(001)-oriented Ru6Ti5As surface (space group Immm, orthorhombic), film 12.9 angstroms in thickness | DFT-r2SCAN | theoretical electronic band gap: 0.00 eV